Computed values

Cu [Fm3̄m], cleavage fracture on a (100) plane decorated with Al_Cu substitutional defects, 3.92 Al per nm² or 1 per 4 primitive cells of the plane, neutral cell, cut between atomic planes 1.79 Å apart by r²SCAN (remark: not checked against measurements) => relaxed cleavage energy (sum over both faces) 3.42 J/m²
C interstitial near the 4H-SiC(112̄0)/nitrided SiO₂ interface, 5.3 Å into the amorphous SiO2 from interface 2, bonded to 1 O + 1 Si at charge +2, bonded to 1 O + 2 Si at charge -1 by HISS (remark: one site in one model; a metastable level in HSE06; includes a wider rearrangement of the stack; the same calculation in HSE06 missed its lab check) => +2/+1 trap level above the valence band edge of 4H-SiC 0.73 eV, +1/0 trap level above the valence band edge of 4H-SiC 0.08 eV
Al–Cl bond cleavage in adsorbed AlCl on Rh(100), leaving Al* and Cl* by harmonic transition-state theory on RPBE//rev-vdW-DF2 => log10 of the forward rate constant in s⁻¹ at 200 °C 1.2, log10 of the forward rate constant in s⁻¹ at 300 °C 3.1, log10 of the forward rate constant in s⁻¹ at 400 °C 4.5, log10 of the reverse rate coefficient in s⁻¹ per surface site at 300 °C, for unit coverages of the reacting species 8.9, log10 of the reactive sticking coefficient at 300 °C 0.0
bare Pt(111) substrate, ordered monolayer of the alkyne C8H6 (R-C≡CH → RCC* + ½ H2, R = phenyl), 3.75 molecules per nm², 1 per cell by rev-vdW-DF2 (remark: this kind of calculation missed its lab check; such changes were mostly too negative) => coating-induced work function change -2.43 eV
polar orthorhombic (Pca21) ZrO₂, (101) film at +2% biaxial strain, uniform polarization reversal through the tetragonal structure by GGA-PBEsol (remark: the same calculation in r2SCAN+rVV10 missed its lab check; real films switch at far lower fields) => forward intrinsic coercive field (maximum-slope estimate from the switching path) 7.5 MV/cm, intrinsic coercive field from max. dE/dP along the path, backward switching 7.5 MV/cm
bare Ta(110), surface Ta atom (bonded to H and 10 Ta, and to N of the adsorbate; 0.1 Å above the adsorbate-free surface's top heavy atom) beside the adsorbed product of the step NH2* → NH* + H* (earlier: NH2 is adsorbed alone), coverage 0.81 per nm² by r2SCAN on r2SCAN+rVV10 geometries (remark: the product may have lower forms) => Ta Bader charge (ground state) 0.35 e, net Bader charge of the core-ionized tantalum atom, core-hole charge included -0.34 e
gaseous C6H6, name: benzene by binary-encounter-Bethe (BEB) theory on G0W0 levels//ωB97X-D3(BJ) (remark: not checked against measurements) => total electron ionization cross section at 70 eV 14.2 Å², total electron ionization cross section at 100 eV 13.8 Å², total electron ionization cross section at 200 eV 10.8 Å², total electron ionization cross section at 500 eV 6.30 Å², total electron ionization cross section at 1000 eV 3.81 Å²
reaction Cu(P(CH3)3)(acac)* → Cu(P(CH3)3)* + acac* on Al-terminated θ-CuAl2(001) precovered with 16.4 H per nm², 1.83 nm² cell, acac: acetylacetonate by RPBE//rev-vdW-DF2 (remark: the surface itself rearranges; a bond is so stretched that an adsorbate may be little more than its pieces; the layer rearranges into a higher form than its reference, and a lower one may exist; an adsorbed state may be short-lived; it may split as it lands; may include a further rebuilding of the surface; further bonds break past the saddle; the reactant is unbound in this method, so this means little) => activation barrier relative to the adsorbed reactant 0.05 eV
AlN, nearest-neighbor Zr_Al–Nᵢ pair, charge -2, Cs symmetry, local vibrational mode: the highest of 3 by HSE06 at r2SCAN's lattice => vibrational wavenumber in the harmonic approximation using a cell with 72 sites and a single k point 1073 cm^-1
alpha-cristobalite SiO₂ (101) surface carrying 4.9 × 10¹⁴ single silanols/cm², band of the O-H stretch of OH bonded to Hf (the 3rd highest in wavenumber of 3 such; one mode per cell) at the reacting site after the step O-HfCl(OH)2* + H2O → O-Hf(OH)3* + HCl (earlier: HfCl4 binds at O-H and loses Cl as HCl, then H2O replaces the grafted group's Cl with OH, releasing HCl (twice)), 1.6 nm² cell by GGA-PBEsol (remark: not checked against measurements; the product may have lower forms) => infrared intensity per cell for polarization perpendicular to the surface 25 km/mol
bare rutile TiO2(110), adsorbed product of the step NH3 → NH2* + H* (NH3 dissociates at a bond to H), coverage 0.87 per nm² by r2SCAN on r2SCAN+rVV10 geometries (remark: the product may have lower forms) => adsorption-induced vacuum level shift ΔE_vac (relative to the surface without adsorbate) -0.60 eV
amorphous 2:1:2 indium-gallium-zinc oxide, O atom (bonded to 2 In and 1 Zn; to 2 In, 1 Ga and 1 Zn without the defect; 3.42 Å from the defect) at interstitial H (charge -1; as a hydroxyl; nearest metals In at 2.6 Å, In at 2.7 Å, Ga at 2.7 Å, In at 2.8 Å and In at 3.0 Å) by r²SCAN (remark: not checked against measurements; a learned potential made the glass; it may ionize in a larger cell; metals trap two of the electrons, and in HSE06 such forms are almost never as stable as charge +1; includes a lasting rearrangement of the glass; without the cell's charged background, about 0.2 eV higher per unit of positive charge; with the core hole its sign may differ) => initial-state ΔBE(O 1s) vs. the O mean in the defect-free film -0.39 eV, O 1s binding energy shift without final-state effects, relative to the same atom in the absence of the defect -0.23 eV